Calculated properties

At the HSE06@PBE level, ordered AlAs0.5P0.5(11-20) surface in P3m1 (11.9 Å thin film) shows an E_vac − E_CBM of 3.6 eV. According to GGA-PBE, the (001) facet of InTe (indium telluride) in Fm-3m (9.4 Å thin film) has a N(E) within ~0.2 eV of EF of 0.430 states/eV per atom. At the SevenNet-0 (machine-learned potential) level, HgZnCd3SeTe4 in C222 shows a GH of 10.71 GPa, a VRH Young's modulus of 29.29 GPa, a highest phonon frequency at q = 0 for the cell used in the calculation of 162.0 cm⁻¹, a mixing energy relative to Cd3Hg2SeTe4 and Cd3Zn2SeTe4 in the I-4m2 structure of 0.685 meV/atom, a VRH Poisson's ratio of 0.368 and a longitudinal sound velocity vl (polycrystalline) of 2.953 km s⁻¹. According to r²SCAN, intermetallic TiTa2W3(100) surface in P2/m (11.2 Å thin film) has an E_vac − EF of 3.8 eV.